amorphous multicomponent oxide with In, Ga and Zn cations in a mole ratio of 1:3:6, O atom (bonded to 1 In and 2 Zn; 2.88 Å from the defect) at an O vacancy holding two H (charge +2; as one H on metal and a hydroxyl; the missing O was bonded to 4 Zn; nearest metals Zn at 1.8 Å, Zn at 2.1 Å, Zn at 2.7 Å, Zn at 2.9 Å and Ga at 3.5 Å) by r²SCAN (remark: not checked against measurements; a learned potential made the glass; without the cell's charged background, about 0.2 eV higher per unit of positive charge; with the core hole its sign may differ) => initial-state O 1s core-level shift (CLS) from the mean O binding energy in the defect-free film -0.59 eV, initial-state chemical shift of the O 1s XPS binding energy from the same atom's defect-free value 0.06 eV
amorphous Ga2O3, O atom (bonded to 3 Ga; 3.51 Å from the defect) at an O vacancy with one H 2.1 Å away (charge -1; as H on metal; the missing O was bonded to 3 Ga; the metals nearest to the vacant site are Ga at 1.4 Å, Ga at 1.6 Å, Ga at 2.2 Å, Ga at 3.2 Å and Ga at 3.6 Å) by r²SCAN (remark: not checked against measurements; a learned potential made the glass; metals trap two of the electrons; without the cell's charged background, about 0.2 eV higher per unit of positive charge; with the core hole its sign may differ) => initial-state O 1s core-level shift (CLS) from the mean O binding energy in the defect-free film -0.41 eV, initial-state chemical shift of the O 1s XPS binding energy from the same atom's defect-free value -0.04 eV